DFT results

- Ba2InNbO6 (Fm-3m): G₀W₀@r2SCAN calculated difference between the direct and fundamental G0W0 band gaps without excitonic effects 0.06 eV